DFT results

DD-r2SCANH with spin-orbit coupling gives ZnAlON (No. 29) a DD-r2SCANH minimum direct gap minus fundamental gap of 0.00 eV.

DD-r2SCANH with spin-orbit coupling predicts that InAlO3 (No. 194) has a DD-r2SCANH minimum direct gap minus fundamental gap of 0.32 eV.

DD-r2SCANH with spin-orbit coupling predicts that Mg2InSbN4 (No. 31) has a DD-r2SCANH minimum direct gap minus fundamental gap of 0.00 eV.

DD-r2SCANH with spin-orbit coupling predicts that BaBi2O4 (No. 12) has a DD-r2SCANH minimum direct gap minus fundamental gap of 0.03 eV.